DFT results

Formula; Symmetry; System; Method; Remark; Result; experiment
IrCo; R3̄m, rhombohedral; -; r2SCAN; -; "density 16.29 g cm⁻³; atomization energy per atom 5.88 eV atom⁻¹; DOS at E_F 1.068 per eV per atom"; -
Cs2TeO3; P-3m1; -; AFQMC on cohesion (with the RPA's size correction); -; "atomisation energy per atom calculated with AFQMC 3.65 eV atom⁻¹; relative correlation contribution to the cohesive energy 53 %"; -
Ga₂In₃Cu₃P₂S₆; P4̄2c, tetragonal; -; r2SCAN+rVV10; -; volume 20.7 A^3/atom; -
PtSr₅C₂S₂; P3m1, trigonal; -; r2SCAN; -; enthalpy of formation -1.20 eV atom⁻¹; -
Cu₃SF; Pbcm, orthorhombic; -; r2SCAN+rVV10; -; enthalpy of formation -0.65 eV atom⁻¹; -
FeO₂H; Pmc2₁, orthorhombic; -; r2SCAN+U+rVV10; -; enthalpy of formation -1.36 eV atom⁻¹; FeO2H (goethite, Pnma): formation enthalpy -561.66 kJ/mol (298.15 K)
RuAl₂O₆; Pbcn, orthorhombic; -; r2SCAN; the magnetic order is undecided; net magnetic moment μ 0.00 μB/atom; -
Mn₄ZrSi₂; P4₂/mnm, tetragonal; (211) surface plane; r2SCAN; -; work function Φ 4.19 eV; -
Pt₃ZnO₄; Cmmm, orthorhombic; -; r2SCAN; -; incompressibility 188 GPa; -
PdRb₂Se₂; Immm, orthorhombic; -; r2SCAN+rVV10; -; volume 28.8 A^3/atom; -
AlHfC; Pmma, orthorhombic; -; r2SCAN; -; calculated bandgap energy 0.00 eV; -
FeCoAl3; P4mm; -; r2SCAN; -; enthalpy of formation -0.32 eV atom⁻¹; -